Fe2PtNi [I4/mmm], neutral Pt vacancy, 32-atom cell by r2SCAN+rVV10 -> near-Fermi-level density of states (DOS, window half-width ≈ 0.4 eV) 0.630 states/eV per atom, spin polarization around the Fermi energy -60.14 %, maximum atom-resolved spin moment 3.136 Bohr magnetons
NbSi6Ti2 [#21], point defect Bi_{Si} (14-fold site), on 1 of 24 sublattice sites by r²SCAN -> near-Fermi-level density of states (DOS, window half-width ≈ 0.4 eV) 0.297 states/eV per atom